With r²SCAN, we obtain for an O atom (bonded to 1 In, 1 Ga and 1 Zn; 3.19 Å from the defect) at interstitial H (charge -1; as H on metal; nearest metals In at 1.8 Å, Zn at 2.0 Å, Zn at 2.5 Å, Ga at 3.2 Å and Zn at 3.2 Å) in amorphous InGaZnO4 (cooled at 270 K/ps) (remark: such values missed their lab check; a learned potential made the glass; usually not the lowest form at this charge; includes a lasting rearrangement of the glass) a ¹⁷O QCC (C_Q) of -4.56 MHz and an EFG tensor asymmetry of 0.39.